Computed values

zinc-blende SiGe, point defect Ru_{Si}, chemically ordered alloy, defect charge 0 by r²SCAN (remark: such values missed their lab check; metastable, as the same atoms form a lower defect; one k-point can split like atoms by about 0.3 eV) => Ge 2p core-electron binding energy shift ΔCEBE referenced to defect-free bulk (initial-state model, mean of 4 atoms at a distance of 2.4 Å from the defect centre) -0.26 eV